Computed values

Formula  Symmetry  Case  Functional  Computed lowest direct bandgap [eV]
tetragonal B$_2$NP  P$\bar{4}$m2  +0.8% biaxial strain in the (001) plane  LDA  0.384
TeO3  R-3c  +2.4% biaxial strain in the (0001) plane, other dimensions held  r²SCAN  1.675